DFT results

When a surface In atom (bonded to 3 P, and to Cl of the adsorbate; 0.2 Å below the adsorbate-free surface's top heavy atom) beside reacted SiH2Cl2 (split into ClH2Si (on P) and Cl (on In)) on pristine InP (110) facet (coverage 0.68 per nm²) is calculated with PBEsol ΔSCF on r²SCAN+rVV10 geometries (remark: its lab check passed, but had no case like this; its calibration, in a metal, may not carry over; other products may be lower), the In 3d5/2 binding energy (referenced to the vacuum level of the adsorbate-free surface, calibrated to one measured line) is 449.20 eV.

We ran r²SCAN ΔSCF on r²SCAN+rVV10 geometries on a surface In atom (bonded to 5 O; 1.3 Å below the adsorbate-free surface's top heavy atom) beside reacted SiMe3Cl (split into C3H9Si (on O) and Cl (on In)) on hydroxylated bixbyite In2O3(111), with 3.4 bridging OH per nm² (coverage 0.56 per nm²) (remark: its lab check passed, but had no case like this; its calibration, in a metal, may not carry over; other products may be lower) and found that its In 3d5/2 binding energy (referenced to the vacuum level of the adsorbate-free surface, calibrated to one measured line) is 448.50 eV.